First-principles data

At the PET-MAD level, zirconium germanide (Zr5Ge4) (No. 1) (temperature: 1200) shows a max(αa, αb, αc) − min(αa, αb, αc) for 300–1200 K (MD, universal ML potential) of 1.3 ×10⁻⁶ K⁻¹.
At the PET-MAD level, Zr3O3N2 (P-1) (temperature: 1200) shows a max(αa, αb, αc) − min(αa, αb, αc) for 300–1200 K (MD, universal ML potential) of 5.5 ×10⁻⁶ K⁻¹.
At the PET-MAD level, the Ca-Ag-Ga compound Ca3Ag2Ga9 (No. 71) (temperature: 1200) shows a max(αa, αb, αc) − min(αa, αb, αc) for 300–1200 K (MD, universal ML potential) of 12.4 ×10⁻⁶ K⁻¹.
At the PET-MAD level, KTi6Ru6Al2Bi2 (P-4m2) (temperature: 1200) shows a max(αa, αb, αc) − min(αa, αb, αc) for 300–1200 K (MD, universal ML potential) of 23.5 ×10⁻⁶ K⁻¹.
According to PET-MAD, platinum tin germanide (PtSnGe) (No. 216) (temperature: 1200) has a max(αa, αb, αc) − min(αa, αb, αc) for 300–1200 K (MD, universal ML potential) of 0.0 ×10⁻⁶ K⁻¹.
At the PET-MAD level, Lu6Os6Ga16Si (Fm-3m) (temperature: 1200) shows a max(αa, αb, αc) − min(αa, αb, αc) for 300–1200 K (MD, universal ML potential) of 0.0 ×10⁻⁶ K⁻¹.